Simulation summary

Task: estimate the r2SCAN result for Na migration by the vacancy mechanism in IrO2 (P42/mnm) (on Ir's site, paired with a vacancy of Ir, rich limits set by the pure elements or spontaneous vacancies, ignoring other compounds) (remark: this method missed its lab check; a structure wasn't relaxed in its final electronic state; a saddle isn't fully relaxed; diffusion in real samples may be far faster).
Answer: activation energy of diffusion with equilibrium vacancies (Ir-rich) 7.85 eV and activation energy of diffusion with equilibrium vacancies (O-rich) 4.99 eV

Task: estimate the transition-state theory on RPBE result for one Co atom adsorbed on the Ni(111) slab with an applied equibiaxial tensile strain of 1.5% (remark: not checked against measurements).
Answer: rate per path of hopping in the easiest direction (25 °C) 4.7e+10 s⁻¹ and rate per path of hopping in the easiest direction (100 °C) 1e+11 s⁻¹

Task: estimate the r2SCAN+rVV10 result for the etch step (*N)2(*NH)SiF + HF(g) + MeOH(g) → (*N)2SiF2···*NH2 + CH3OH(g) (HF adding across the Si-N back bond (to *NH), with MeOH as the proton's relay) on β-Si3N4(0001) with 6.0 NH2 and 6.0 NH per nm² (1.50 nm² cell) (remark: this method missed its lab check on barriers; a higher saddle may lie on the way).
Answer: activation barrier (from the adsorbed state) 1.35 eV, transition-state energy (relative to the separated reactants) -0.20 eV, reverse barrier (from the adsorbed products) 0.41 eV and overall barrier (largest rise from any state to a later one, desorption included) 1.63 eV

Q: What does binary-encounter-Bethe (BEB) theory on G0W0 levels//ωB97X-D3(BJ) give for gaseous Zr(OMe)4(SMe2) (name: (dimethyl sulfide)tetramethoxozirconium) (remark: not checked against measurements)?
A: The total electron-impact ionization cross section at 70 eV is 35.5 Å², the total electron-impact ionization cross section at 100 eV is 34.8 Å², the total electron-impact ionization cross section at 200 eV is 28.0 Å², the total electron-impact ionization cross section at 500 eV is 16.6 Å² and the total electron-impact ionization cross section at 1000 eV is 10.1 Å².

Q: What does rev-vdW-DF2//r2SCAN+rVV10 give for the reaction O-SiMe3* + Ta(NMe2)5 → O-Ta(NMe2)4* + SiMe3(NMe2) (inhibitor's displacement; following O-H* + SiMe3(NMe2) → O-SiMe3* + HNMe2; the grafted Si is bonded to one O of the surface) on hydroxylated α-cristobalite SiO2(101) with 4.9 single silanols per nm² (1.63 nm² cell) (remark: not checked against measurements)?
A: The adsorption energy before reaction (negative if bound) is -0.88 eV, the reaction energy (from the separated reactants to the separated products) is -0.28 eV, the reaction energy (from the separated reactants to the separated products, at the best site found) is -0.37 eV, the reaction energy (from the separated reactants to the adsorbed products, before desorption) is -0.63 eV and the desorption energy of the gaseous product is 0.35 eV.

Q: What does HSE06 on r2SCAN geometries give for an In atom (bonded to 6 O; 3.17 Å from the defect) at interstitial H (charge +1; as a hydroxyl; nearest metals Zn at 2.4 Å, Zn at 2.4 Å, In at 2.7 Å, In at 2.9 Å and Ga at 3.0 Å) in amorphous multicomponent oxide with In, Ga and Zn cations in a mole ratio of 3:1:1 (remark: such values missed their lab check, which had only other elements; a learned potential made the glass; the sign means little, as η is near 1)?
A: The quadrupole coupling C_Q of ¹¹⁵In is -110 MHz.

Q: What does PBE0-D3(BJ)/SMD//B3LYP-D4 give for the aqueous oxidation of the Si-As bond of SiH2(OH)-AsH2 (a cluster model of arsenic-doped silicon) by peracetic acid with HF (3 further explicit waters, etchant at 1 mol/L, its parts already together, multistep oxidation) (remark: this method missed its lab check)?
A: The Gibbs energy of the reactant complex relative to the separated reactants (25 °C) is 10.0 kJ/mol, the Gibbs energy of the first transition state relative to the separated reactants (Si-O forms and H transfer, 25 °C) is 63.8 kJ/mol, the Gibbs energy of the intermediate relative to the separated reactants (adduct, 25 °C) is 61.6 kJ/mol, the Gibbs energy of the second transition state relative to the separated reactants (As-O forms, Si-As breaks, O-O breaks and 2 H transfers, 25 °C) is 71.3 kJ/mol and the Gibbs energy of the product complex relative to the separated reactants (25 °C) is -367.7 kJ/mol.

Task: estimate the r2SCAN result for Cd substituting for Ga at the Sb core of a 30° Shockley partial in gallium(III) antimonide (GaSb) (F-43m) (Burgers vector 1/6⟨112⟩, line along ⟨110⟩, glide plane (111), core structure: glide set, with its core atoms paired along the line, one defect per 17.3 Å of line).
Answer: distance from Cd to its nearest atom (at the core, charge -1) 2.77 Å, Löwdin charge of Cd (at the core, charge -1) 1.18 e, distance of its best site from the core's centre (charge -1) 2.4 Å and excess Voronoi volume of its best site in the clean core (charge -1) 7.0 %

Q: What does r2SCAN molecular dynamics give for one impact of a neutral 25 eV Kr atom on Cl-covered GaN(0001), θ = 0.75 per top Ga atom (incident along the normal, on a line that passes 1.42 Å from Cl 1.8 Å above the top and 0.16 Å from Ga 0.1 Å below the top, slab at 0 K, at the moment of the greatest force on the projectile) (remark: one trajectory, not a mean)?
A: The force on the projectile is 17.2 eV/Å, the distance from the projectile to the nearest Ga atom is 1.88 Å, the depth of the projectile (below the host's highest atom, negative above it) is -1.40 Å and the kinetic energy of the projectile is 4.89 eV.

Task: estimate the rev-vdW-DF2 result for HF adsorbed at 21.2 F nm⁻² precoverage on the Al-terminated γ-TiAl(110) surface (1.37 nm² cell) (remark: the surface itself rearranges; an adsorbed state may be short-lived; the layer has a lower arrangement that the search missed; may include a further rebuilding of the surface; the layer is metastable).
Answer: F-H bond length within the adsorbate 0.96 Å

Task: estimate the PBEsol result for a 6-atom Fe cluster on bare RuO2(110) (remark: the slab's magnetism may be an artefact; the same calculation in r2SCAN+rVV10 missed its lab check; reactions weren't searched for, so a lower one may exist).
Answer: energy of a form that breaks surface bonds, relative to the lowest intact form -0.28 eV

Q: What does HSE06 give for a Ga dangling bond (backed by two As and one O) with added OH near the interface of Al2O3 on Ga-terminated GaAs(001) (0.7 Å into the GaAs from interface 1, the upper cation-terminated (001) face of GaAs against Al2O3) (remark: one site in one model; the site was built around H, so may be tight; a lower structure may be missing; the passivant also bonds to other atoms; its depth differs with its charge; not checked against measurements)?
A: The passivation reaction energy (negative if exothermic) exchanging atoms with O2 molecules and H2 molecules (Fermi level at mid-gap of GaAs) is -3.80 eV and the passivation reaction energy (negative if exothermic) from H2O, releasing 1/2 H2 (Fermi level at mid-gap of GaAs) is -1.19 eV.

Q: What does TASK give for interstitial hydrogen near the interface between amorphous La2O3 and the underlying amorphous SiO2 (4.2 Å into the amorphous SiO2 from interface 1, bonded to 1 O at charge +1, bonded to 1 Si at charge -1) (remark: one site in one model; a metastable level in HSE06; not converged with the cell's size; its depth differs with its charge; the same calculation in HSE06 missed its lab check)?
A: The transition level above valence band of amorphous La2O3 (+1/0) is 3.53 eV.

Task: estimate the RPBE on rescaled r2SCAN geometries result for the Cl_Mo-H_i pair in molybdenum (Mo) (Im-3m) (108-site supercell) (remark: not checked against measurements).
Answer: binding energy (of the most stable configuration found, positive if they attract) 0.557 eV

Task: estimate the RPBE + transition-state theory with r2SCAN vibrations result for substitutional Mo on the Si sublattice paired with a single Si vacancy in moly disilicide (MoSi2) (I4/mmm) (remark: the same calculation in r2SCAN missed its lab check on diffusion in compounds; uses lower magnetic states in which it wasn't relaxed).
Answer: log10 of the defect's own diffusion coefficient in cm²/s at 300 °C (in the basal plane) -12.9

Task: estimate the harmonic transition-state theory on optB88-vdW//rev-vdW-DF2 result for Ni(CH3CH(CH3)NCHCHNC(CH3)CH3)* → Ni* + CH3CH(CH3)NCHCHNC(CH3)CH3* on the Al-terminated Ni2Al3(10-11) surface (remark: the same calculation in rev-vdW-DF2 missed its lab check on barriers).
Answer: log10 of the forward rate constant in s⁻¹ (200 °C) 7.8, log10 of the forward rate constant in s⁻¹ (300 °C) 8.7, log10 of the forward rate constant in s⁻¹ (400 °C) 9.3 and log10 of the backward rate constant in s⁻¹ (300 °C, per site at unit coverages) 4.2